Calculated properties

α-cristobalite SiO2(101) with a single-silanol density of 4.9 nm⁻², band of the symmetric C-H stretch of CH3 bonded to Si (2 modes per cell) at the reacting site after the step O-H* + SiMe3(NEt2) → O-SiMe2(NEt2)* + CH4, 1.6 nm² cell; GGA-PBEsol (remark: the product may have lower forms); average length of the bonds undergoing the stretching vibration: 1.104 Å
(0001)-oriented hexagonal La2O3 with a hydroxylated surface carrying 10.0 OH sites per nm², C atom (in C2H3O2; bonded to 3 H and C) of reacted acetic acid (split into C2H3O2 (on La) and H (on O)), coverage 0.83 per nm²; HSE06 ΔSCF on r2SCAN+rVV10 geometries (remark: its lab check passed, but had no case like this; one of several forms of this termination; the surface is metastable, as it has a lower form; other products may be lower; a little less sure, as it converged slowly); C 1s core-level binding energy (CLBE, from the surface's pre-adsorption vacuum level, aligned to one measured peak): 289.48 eV
In-Ga-Zn oxide (amorphous, 3:2:1 metal atomic ratio), In atom (bonded to 5 O; 3.75 Å from the defect) at interstitial H (charge -1; as a hydroxyl; nearest metals Ga at 2.5 Å, In at 2.7 Å, In at 2.9 Å, In at 2.9 Å and In at 3.0 Å); LAK on r2SCAN geometries (remark: such values missed their lab check, which had only other elements; a learned potential made the glass; it may ionize in a larger cell; metals trap two of the electrons, and in HSE06 such forms are almost never as stable as charge +1; includes a lasting rearrangement of the glass); quadrupole coupling constant C_Q of ¹¹⁵In: -247 MHz
melt-quenched amorphous InGaZnO4 (quench rate 270 K/ps), O atom (bonded to 1 In and 2 Zn; 3.03 Å from the defect) at interstitial H (charge -1; as a hydroxyl; nearest metals In at 2.4 Å, In at 2.6 Å, Zn at 2.6 Å, Zn at 2.8 Å and Ga at 2.9 Å); r²SCAN (remark: not checked against measurements; a learned potential made the glass; it may ionize in a larger cell; metals trap two of the electrons, and in HSE06 such forms are almost never as stable as charge +1; includes a lasting rearrangement of the glass; without the cell's charged background, about 0.2 eV higher per unit of positive charge; with the core hole its sign may differ); O 1s BE shift (initial state only) vs. mean O BE of the defect-free film: -0.34 eV; O 1s binding energy shift without final-state effects, relative to the same atom in the absence of the defect: -0.14 eV
ZrB2 in P6/mmm, cleavage on the (10-11) plane, AlB2-type structure; r²SCAN (remark: this method missed its lab check; leaves out plastic flow and lattice trapping); mode I critical stress intensity factor from the Griffith criterion, minimized over crack-front directions: 1.76 MPa m^0.5; Griffith K_Ic for the toughest crack-front direction: 1.84 MPa m^0.5
ferroelectric orthorhombic HfO2, point defect Co_{i}; r²SCAN; distance between Co and its nearest neighbor O in the -3 charge state: 1.99 Å
reaction Ru(acac)2(CO)2* + H* → Ru(acac)(CO)2* + Hacac* on Ru(0001) precovered with 7.5 H per nm², 1.59 nm² cell, Hacac: acetylacetone (enol), acac: acetylacetonate; harmonic transition-state theory on r2SCAN+rVV10//rev-vdW-DF2 (remark: the same calculation in rev-vdW-DF2 missed its lab check on clean surfaces' barriers; only an estimate, as no saddle converged; may be too fast, as any rise to the separated fragments isn't counted); lg(kf/s⁻¹) at 200 °C, site-normalised, unit coverages: -0.8; lg(kf/s⁻¹) at 300 °C, site-normalised, unit coverages: 2.1; lg(kf/s⁻¹) at 400 °C, site-normalised, unit coverages: 4.2
NiSi2 in Fm-3m, Pt migration by the interstitial mechanism; optB86b-vdW on r2SCAN geometries (remark: not checked against measurements); 3D migration barrier: 2.13 eV; solution energy at the highest saddle point, relative to bulk Pt: 3.01 eV